Ru(0001) with a quarter monolayer of atomic oxygen adsorbed at hcp hollows in a (2×2) arrangement, Cl atom (bonded to Al; one of 2 alike) of intact adsorbed AlCl3, coverage 0.99 per nm² / PBEsol ΔSCF on r²SCAN+rVV10 geometries (remark: not checked against measurements) / core-level Cl 2p3/2 binding-energy shift (relative to Cl bonded to Al in gaseous AlCl3, after adding the adsorbate-free surface's work function): -2.48 eV
w-AlN:In with In at 4.17% of cation sites, stress-free, one quasi-random Al46In2N48 cell, lowest unconstrained path found for polarization reversal in 48 formula units / HSE06 on r²SCAN+rVV10 geometries / calculated band gap (at the transition state): 4.73 eV
molybdenum (Im-3m), gallium on a molybdenum site at a coherent twin boundary (CTB) on (112) / r2SCAN meta-GGA / Bader charge of Ga (on the site nearest the fault plane): -0.23 e / distance from Ga to its nearest atom (on the site nearest the fault plane): 2.754 Å / Bader charge of Ga (far from the fault): -0.21 e / distance from Ga to its nearest atom (far from the fault): 2.755 Å / relaxation volume (far from the fault): -1.2 Å³
gas-phase dissociation AlMe2(OMe)⁺ → AlMe(OMe) + CH3⁺ / ωB97M-V//ωB97X-D3(BJ) (remark: not checked against measurements) / dissociation energy at 0 K: 4.30 eV
(101) surface of α-cristobalite SiO2 with a single-silanol density of 4.9 nm⁻², B atom (in B2H5; bonded to 3 H and B, and to O of the surface) of the adsorbed product of the step O-H* + B2H6 → O-B2H5* + H2, coverage 0.61 per nm² / PBEsol ΔSCF on r²SCAN+rVV10 geometries (remark: its lab check passed, but had no case like this; the product may have lower forms) / core-level B 1s binding energy (from the vacuum level of the adsorbate-free surface, calibrated to one measured line): 197.68 eV
bare AlN(10-10), band of the antisymmetric deformation of CH3 bonded to N (the higher in wavenumber of 2 such; 2 modes per cell) at the reacting site after the step SiMe3(NMe2) → SiMe3* + NMe2*, 0.9 nm² cell / DFT (PBEsol) (remark: not checked against measurements; the product may have lower forms) / infrared intensity (per cell, field normal to the surface): 4.7 km/mol
gas-phase dissociation ZrEtCl⁻ → ZrEt + Cl⁻ / ωB97M-V//ωB97X-D3(BJ) (remark: not checked against measurements; a ground state's spin is unsure) / dissociation energy at 0 K: 2.56 eV
one N atom replacing one O atom in amorphous In-Ga oxide (In:Ga atomic ratio 1:1), mean over 3 sites with 2 In + 1 Ga around the replaced O / HSE06 hybrid DFT (remark: a learned potential made the glass; not checked against measurements, and a related check on crystals missed; a single hole may be bound too weakly) / transition level below conduction band (+1/0): 1.14 eV / transition level below conduction band (0/-1): 0.67 eV / transition level above valence band (+1/0): 1.41 eV / transition level above valence band (0/-1): 1.88 eV
monoclinic hafnia (P21/c), Fe dopant on a Hf site, net spin 6 μB at charge +2 and 5 μB at charge +1 / HISS (remark: the same atoms are lower as another defect; the spin is unsure; such values missed their lab check) / vertical emission energy if radiative (electron capture at charge +2): 4.43 eV
H/Si(110) surface, H-covered everywhere but the reaction site, reaction PH3(g) → PH2* + H* (dissociative adsorption) at two bonded surface atoms (bare Si and bare Si), 1.25 nm² cell / transition-state theory on HSE06-D3(BJ)//r²SCAN+rVV10 (remark: r2SCAN+rVV10 missed its lab check on barriers) / log10 of the rate of crossing the barrier in s⁻¹ (from the gas at 1 Torr, per free site, 800 °C): 4.7 / log10 of the rate of crossing the barrier in s⁻¹ (from the gas at 1 Torr, per free site, 1000 °C): 4.4 / log10 of the rate constant of crossing the barrier in s⁻¹ (from the adsorbed state, 400 °C): 8.4 / log10 of the rate constant of crossing the barrier in s⁻¹ (from the adsorbed state, 600 °C): 9.4 / log10 of the rate constant of crossing the barrier in s⁻¹ (from the adsorbed state, 800 °C): 10.1 / log10 of the rate constant of crossing the barrier in s⁻¹ (from the adsorbed state, 1000 °C): 10.5
gaseous AuMe3(PMe3) / ωB97M-V//PBE0-D3(BJ) / ground-state spin multiplicity: 1
β-Si3N4(0001) with 6.0 OH and 6.0 NH per nm², carrying the product of Ru(dmbd)(CO)3 → Ru(dmbd)(CO)2* + CO, reaction Ru(dmbd)(CO)2* + H2 → Ru(dmbd)(CO)(H2)* + CO, 1.50 nm² cell, gas at 10 Pa / transition-state theory on HSE06-D3(BJ)//r²SCAN+rVV10 (remark: not checked against measurements; the adsorbed and transition states count from slightly different forms of the surface; the reference surface relaxed to a lower form; the slab has a lower form) / log10 of the rate constant of the reaction from the adsorbed state in s⁻¹ (250 °C): -4.4